Computed values

crystal & symmetry & case & theory & Cl vacancy migration barrier from a machine-learned potential [eV] & E$_{m}$(V_Cl) for 3D percolation (MLIP) [eV] \\
\hline
orthorhombic CsPbCl$_{3}$ & Pnma, no. 62 & ion: Cl, by: vacancy & the learned potential PET-MAD (on structures that it relaxed and DFT didn't) & 0.26 & 0.29 \\